bare wurtzite ZnO(10-10), surface Zn atom (bonded to 3 O, and to Si of the adsorbate; 0.3 Å above the adsorbate-free surface's top heavy atom) beside the adsorbed product of the step SiCl3* → SiCl2* + Cl* (earlier: Si2Cl6 dissociates at its bond to SiCl3; SiCl3 = trichlorosilyl), coverage 0.75 per nm²
functional: HSE06 ΔSCF on r2SCAN+rVV10 geometries
remark: its lab check passed, but had no case like this; the product may have lower forms
binding energy offset of the zinc 2p3/2 photoemission peak from the substrate's own peak: 0.45 eV